DFT results

- AlHF2 on the mixed aluminum/nickel-terminated NiAl (110) surface: rev-vdW-DF2 nearest-neighbour Al_ads–Ni_surf distance 2.41 Å, minimum Al-Al bond length between adsorbate and surface 2.74 Å, nearest-neighbour F_ads–Al_surf distance 1.93 Å, nearest-neighbour H_ads–Ni_surf distance 1.55 Å, d_max(Al-F) within the adsorbate 1.80 Å, Al–H bond distance in the adsorbate 1.88 Å